Computed values

| crystal | symmetry | case | method | remark | result |
|---|---|---|---|---|---|
| gaseous ZrCp(NH2)2 | - | name: diamido(cyclopentadienyl)zirconium | ωB97M-V//ωB97X-D3(BJ) | - | Zr 4d contribution to the hole orbital after ionisation without geometry relaxation 73 %; Zr 5s contribution to the hole orbital after ionisation without geometry relaxation 18 %; C 2p contribution to the hole orbital after ionisation without geometry relaxation 4 %; RMS radius of the vertically ionized orbital 1.7 Å |
| the aqueous cleavage of the Si-O bond of Si(OSiH3)(OH)2-OSiH3 (a cluster model of SiO2) by HF with H3O⁺ | - | 3 further explicit waters, etchant at 1 mol/L, its parts already together, associative path | ωB97M-V/C-PCM//B3LYP-D4 | this method missed its lab check; the change with temperature is unreliable | log10 of the Eyring rate constant per bond (s⁻¹) at 80 °C and 1 M preassociated etchant -0.5 |
| CH3C(CH2)NC* → CH3C(CH)NC* + H* on Ni(111) | - | - | rev-vdW-DF2 | this method missed its lab check | reaction barrier measured from the adsorbed reactant 0.54 eV |
| clean tungsten (110) surface | - | reaction HfCp(OMe)3 → Hf(C5H5)(OMe)2* + OMe* (HfCp(OMe)3 = (cyclopentadienyl)trimethoxohafnium) at a full inhibitor layer of (dimethylamino)trimethylsilane (bound by SiMe3(NMe2) → SiC5H14N* + ½ H2; 2.0 per nm²), 1.48 nm² cell, gas at 10 Pa | transition-state theory on optB88-vdW//r2SCAN+rVV10 | not checked against measurements; a product has no bond to the surface, and might desorb; from a constrained structure, not a true saddle; its electronic state is in doubt; the inhibitors move aside, over an unknown barrier; the product can fall back, so it assumes a further step that takes 1 s; with estimated vibrations | log10 of net reaction events per site per second at 150 °C, disregarding competing reactions -26.0; log10 of net reaction events per site per second at 250 °C, disregarding competing reactions -24.7; log10 of net reaction events per site per second at 350 °C, disregarding competing reactions -23.7 |
| gaseous NbOBr2⁻ | - | anion of: dibromooxoniobium | ωB97M-V//ωB97X-D3(BJ) | - | spin multiplicity of the lowest electronic state 3 |
| In-Ga-Zn oxide (amorphous, 4:2:3 metal atomic ratio) | - | O atom (bonded to 1 In and 2 Ga; 3.38 Å from the defect) at interstitial H (charge -1; as a hydroxyl; nearest metals Zn at 2.6 Å, In at 2.6 Å, In at 2.7 Å, Ga at 2.8 Å and Ga at 3.1 Å) | HSE06 on r2SCAN geometries | such values missed their lab check; a learned potential made the glass; it may ionize in a larger cell; metals trap two of the electrons, and in HSE06 such forms are almost never as stable as charge +1 | ¹⁷O quadrupolar coupling constant C_Q 5.36 MHz |
| adsorbate-free Rh(111) | - | surface Rh atom (bonded to 9 Rh, and to N of the adsorbate; 0.2 Å above the adsorbate-free surface's top heavy atom) beside reacted N2O (split into N2 (on Rh) and O (on Rh)), coverage 1.01 per nm² | PBEsol ΔSCF on r2SCAN+rVV10 geometries | other products may be lower | Rh 3d5/2 core-level binding energy relative to E_F (calibrated against one experimental peak) 307.29 eV; Rh 3d5/2 chemical shift referenced to the substrate's own Rh 3d5/2 line 0.08 eV |
| N on O's site in amorphous In-Ga-Zn oxide (In:Ga:Zn = 1:1:2) | - | at an O site originally bonded to Ga at 1.84 Å, Ga at 1.88 Å, Zn at 1.97 Å | HSE06 (relaxed in HSE06) | a learned potential made the glass; not checked against measurements, and a related check on crystals missed; the RPA puts such levels lower in energy; one site in one model; includes a lasting rearrangement of the glass | (+/-) defect level below the bottom of the conduction band 0.52 eV |
| reaction AlH(CH3)2* → AlH(CH3)* + CH3* on Al-terminated θ-CuAl2(001) precovered with 15.7 Al per nm² | - | 1.46 nm² cell | rev-vdW-DF2 | - | breaking Al-C bond distance at the TS 2.55 Å; ν_imag of the transition state (magnitude, slab frozen) 131 cm-1; q_Bader(ads) at the TS -1.14 e; zero-point energy contribution to the forward activation barrier -0.02 eV |
| amorphous phase of InGaZnO4 (3 K/ps quench) | - | O atom (bonded to 2 In, 1 Ga and 1 Zn; 2.70 Å from the defect) at an O vacancy (charge +2; the missing O was bonded to 2 In, 1 Ga and 1 Zn; nearest metals In at 2.0 Å, Zn at 2.1 Å, Ga at 2.3 Å, In at 2.8 Å and In at 2.8 Å) | HSE06 on r2SCAN geometries | such values missed their lab check; a learned potential made the glass; includes a lasting rearrangement of the glass | ¹⁷O quadrupolar coupling constant C_Q -1.57 MHz |
| TiSi2 | Cmcm | interstitial H | RPBE | not checked against measurements | relative formation energy of H (most stable site = 0) under extreme Ti-rich conditions, at which a native defect forms at no energy cost 0.92 eV; relative formation energy of H (most stable site = 0) under extreme Si-rich conditions, at which a native defect forms at no energy cost 0.33 eV; formation energy relative to the most stable H site, at the midpoint of the chemical potential range 0.37 eV |
| the reaction Ir(CO)3* → Ir(CO)2* + CO* on Ir(111) | - | - | rev-vdW-DF2 | this method puts whole depositions too far uphill | ΔE_rxn (species adsorbed separately) -0.28 eV |
| Al-doped rutile TiO2 with 2 Al replacing Ti and 1 O vacancy per 8 formula units | - | lowest arrangement found, (101) film at +2% biaxial strain, space group P1, the ideal rutile cell's axes, single domain at 0 K and fixed strain | DFT (LDA) | the same calculation in r2SCAN+rVV10 missed its lab check; undoped rutile TiO2 comes out much too soft | large-signal ε_r (E ⊥ film plane, ±1 MV/cm) 61.5; induced OOP polarization at 1 MV/cm (dielectrically stiffer sense) 5.26 μC cm⁻²; energy stored per unit volume at a through-thickness field of 1 MV/cm of the stiffer polarity 2.57 J/cm³ |
| isolated neutral Ar–W atom pair | - | lowest electronic state found | scalar-relativistic r2SCAN | - | HOMO level at 1.3 Å separation -4.28 eV; HOMO level at 1.4 Å separation -4.21 eV; HOMO level at 1.5 Å separation -4.22 eV; HOMO level at 1.6 Å separation -4.23 eV; HOMO level at 1.8 Å separation -3.89 eV; HOMO level at 2 Å separation -3.77 eV |
| Si–N bond cleavage by aqueous OH⁻ in the silicon nitride cluster model Si(OH)2F-NHSiH3 | - | 3 further explicit waters, etchant at 1 mol/L, associative path | r2SCAN-D4/SMD//B3LYP-D4 | this method missed its lab check | Gibbs free energy of the fourth transition state (Si-N bond cleavage) relative to the separated reactants at 25 °C -3.3 kJ mol⁻¹; relative Gibbs energy of the post-reaction complex (25 °C, separated reactants as zero) -56.6 kJ mol⁻¹ |
| 4H-SiC(000-1) with all other sites capped by H | - | reaction PH2* → PH* + H* (decomposition of an adsorbed fragment; the group's H moves to a surface C atom that is two bonds from its site) at two neighbouring top atoms (C-PH2 and bare C), 0.98 nm² cell | HSE06-D3(BJ)//r2SCAN+rVV10 with a CCSD(T) cluster correction | not checked against measurements | energy change of the reaction -1.02 eV |
| gas-phase dissociative ionization e⁻ + Ru(allyl)Br(CO) → Ru(allyl)(CO)⁺ + Br + 2 e⁻ | - | - | r2SCAN-D4//ωB97X-D3(BJ) | not checked against measurements | minimum energy thermochemically required for the reaction at 0 K 10.68 eV |
| Ru(0001), with a quarter layer of O in hcp hollows (2×2) | - | surface Ru atom (bonded to 9 Ru, and to O of the adsorbate; 1.2 Å below the adsorbate-free surface's top heavy atom) beside intact adsorbed benzaldehyde, coverage 0.99 per nm² | PBEsol ΔSCF on r2SCAN+rVV10 geometries | its lab check passed, but had no case like this; a bond of the surface opens | Ru 3d5/2 core-level binding energy relative to E_F (calibrated against one experimental peak) 279.95 eV; Ru 3d5/2 chemical shift referenced to the substrate's own Ru 3d5/2 line -0.04 eV |
| wurtzite AlN with In on 25% of the cation sites | - | stress-free, one quasi-random Al36In12N48 cell, uniform polarization reversal through the layered hexagonal structure | r2SCAN+rVV10 | this method missed its lab check; real films switch at far lower fields | E_c,int from the path's maximum slope, forward direction 36.7 MV/cm; backward intrinsic coercive field (maximum-slope estimate from the switching path) 36.3 MV/cm |
| Si (silicon) | - | Sb-C pair (Sb_Si–C_i), charge -1, Cs symmetry, local vibrational mode: the 2nd highest of 3 | PBEsol at r2SCAN's lattice | - | ω_harm (64-site cell, 1 k-point) 817 cm-1 |
| wurtzite Al0.83Sc0.17N doped with 4.17% Lu on the cation sites | - | stress-free, one quasi-random Al38Sc8Lu2N48 cell | r2SCAN+rVV10 | - | mean Bader charge on Al atoms 2.49 e; mean Bader charge on Lu atoms 1.92 e; mean Bader charge on Sc atoms 1.88 e; mean Bader charge on N atoms -2.37 e |
| gaseous CrOBr2⁺ | - | doublet, cation of: dibromooxochromium | r2SCAN-D4//ωB97X-D3(BJ) | - | electronic energy of the quartet relative to the doublet 0.88 eV |
| CoSi2 (cobalt disilicide) | Fm-3m | Au diffusion via vacancies, on Si's site, paired with a vacancy of Si | DFT-r2SCAN | not checked against measurements; the host rearranges differently round the pair and the lone vacancy | solute–vacancy binding energy (positive = attractive) 1.00 eV |
| amorphous Al2O3 with 7.2 OH/nm² | - | reaction C6H13S* + H2 → HexSH + H* at a full inhibitor layer of hexanethiol (bound by HexSH + OH* → C6H13S* + H2O; 4.5 per nm²), 1.11 nm² cell | HSE06-D3(BJ)//r2SCAN+rVV10 | r2SCAN+rVV10 missed its lab check on layers' densities and losses; one patch of a glass that a learned potential made; the slab has a lower form | apparent barrier (transition state vs. separated reactants) 1.73 eV; E(separated products) − E(separated reactants) 1.43 eV |